HSE12 gives a (001) slab of NaCl-type YSb (t_film = 15.3 Å) (remark: doubtful: it includes the strain energy of another functional's geometry) a surface energy σ of 0.59 J/m².

PET-OMAD-S (machine-learned potential) predicts that a (100) slab of HfO2 [C2/m, No. 12] (t_film = 7.7 Å) has a surface energy σ of 1.12 J/m².

r²SCAN+D3(BJ)-ATM gives a (001) slab of TaTi2O6 [P42/mnm, No. 136] (t_film = 8.9 Å) a surface energy σ of 1.42 J/m².

DFT-PBEsol predicts that the (0001) surface of Ca3Mg4 [P63/m] (8.2 Å film) has a surface energy σ of 0.58 J/m².